Calculated properties

- O vacancy with added H near the interface of Hf0.5Zr0.5O2/SiO2 on Si(001), interface 2, first SiO2/Hf0.5Zr0.5O2 contact, 0.1 Å inside a-Hf0.5Zr0.5O2: r2SCAN meta-GGA (remark: one site in one model; one charge is only metastable; the passivant doesn't stay bonded at the defect; includes a wider rearrangement of the stack; its depth differs with its charge; the same calculation in HSE06 missed its lab check) transition level above valence band of Si (+1/0) 1.44 eV, transition level above valence band of Si (+1/-1) 1.19 eV, transition level above valence band of Si (0/-1) 0.93 eV
- interstitial Si near the interface of SiO2 on Si(001) (model 3), 5.4 Å on the Si side of interface 1, coordinated by 4 Si at charge +2 and by 4 Si at charge -1: HSE06 hybrid DFT (remark: one site in one model; a metastable level; its depth differs with its charge; this method missed its lab check) transition level above valence band of Si (+2/+1) 0.59 eV, transition level below conduction band of Si (+2/+1) 0.54 eV, transition level above valence band of amorphous SiO2 (+2/+1) 4.00 eV, transition level below conduction band of amorphous SiO2 (+2/+1) 3.47 eV
- interstitial O near the interfaces of HfO2 over SiO2 on Si(110), 1.6 Å into the amorphous HfO2 from interface 3, the second interface of SiO2 with HfO2, bonded to 2 Hf + 1 O at charge 0, bonded to 3 Hf at charge -2: TASK (remark: one site in one model; one charge is only metastable; its depth differs with its charge; the same calculation in HSE06 missed its lab check) transition level above valence band of Si (0/-1) -0.61 eV
- a Si vacancy with added 3 H near the interface of Si2N2O on Si(001), 3.5 Å into the Si from interface 1: HSE06 hybrid DFT (remark: one site in one model; one charge is only metastable; an unsure charge correction; this method missed its lab check) transition level above valence band of Si (+3/+2) -0.21 eV
- near-interface N vacancy in Si3N4/Si(111), within a-Si3N4, 1.2 Å beyond interface 1, first shell of 3 Si: TASK (remark: one site in one model; one charge is only metastable; the same calculation in HSE06 missed its lab check) transition level above valence band of Si (0/-1) -0.22 eV
- a regular Si-Si bond with added N near the interface of Si4O5N2 on Si(001), 1.0 Å into the Si from interface 1: r2SCAN meta-GGA (remark: one site in one model; the same calculation in HSE06 missed its lab check) transition level above valence band of Si (0/-1) 0.16 eV
- interstitial O near the HfO2/Si(001) interface, 0.7 Å into the Si from interface 1, the upper (001) face of Si against HfO2, bonded to 2 Si at charge 0, bonded to 1 Hf + 2 Si at charge -2: HISS (remark: one site in one model; one charge is only metastable; not converged with the cell's size; the same calculation in HSE06 missed its lab check) transition level above valence band of Si (0/-1) 2.89 eV
- a Si vacancy near the interface of Al2O3 on Si(001), 0.2 Å into the Si from interface 1, the upper (001) face of Si against Al2O3, at a site bonded to 2 O + 2 Si: HSE06 hybrid DFT (remark: one site in one model; one charge is only metastable; includes a wider rearrangement of the stack; its rebonding leaves an atom further out short of a bond; not converged with the cell's size; this method missed its lab check) transition level above valence band of Si (0/-1) 1.73 eV, transition level below conduction band of Si (0/-1) -0.61 eV, transition level above valence band of amorphous Al2O3 (0/-1) 3.92 eV, transition level below conduction band of amorphous Al2O3 (0/-1) 1.52 eV
- an O vacancy near the interface of ZrO2/SiO2 on Si(001), 1.8 Å into the amorphous ZrO2 from interface 3, the second interface of SiO2 with ZrO2, at a site bonded to 3 Zr: r2SCAN meta-GGA (remark: one site in one model; one charge is only metastable; the glass itself may hold the carrier; the same calculation in HSE06 missed its lab check) transition level above valence band of Si (+1/0) 1.03 eV